First-principles data

Crystal; Symmetry; System; Functional; avg. 1NN radial relaxation around the defect (+ outward, − inward) [Å]; Maximum atomic displacement in the host lattice [Å]
ZrMoS4; P-6m2; neutral zirconium antisite on the molybdenum site, 24-atom supercell; rev-vdW-DF2; 0.089; 0.095
ordered Ge0.125Si0.875; R3m; neutral silicon vacancy (site 3 of 7), 32-atom supercell; DFT-PBEsol; -0.167; 0.310
Ge3N4; I-43d; neutral nitrogen vacancy, 28-atom supercell; DFT-PBE; -0.087; 0.119
rock-salt HfN; Fm-3m; neutral N vacancy, 32-atom cell; DFT-PBEsol; 0.005; 0.022
tetragonal gamma-LiAlO2; -; neutral aluminum vacancy, 32-atom supercell; DFT-PBEsol; 0.177; 0.314
Li2O; Fm-3m; neutral Li vacancy, 48-atom cell; DFT-PBE; 0.133; 0.195
IrO2; P4_2/mnm; neutral iridium vacancy, 24-atom supercell; DFT-PBE; 0.102; 0.140
In2GaSb3; P3m1; neutral indium antisite on the antimony site (next to 4 In), 24-atom supercell; DFT (r2SCAN); -0.006; 0.060